## O_i in low-density a-InGaZnO$_4$ (ρ = 5.53 g/cm³), at a site where it rests at charge 0 as a peroxide ion, with O bonded to In at 2.29 Å, In at 2.29 Å, and O bonded to In at 2.12 Å, In at 2.22 Å, In at 2.31 Å
HISS results
remark: a learned potential made the glass; not checked against measurements, and a related check on crystals missed; a single hole may be bound too weakly; one site in one model
effective U parameter (correlation energy): -0.36 eV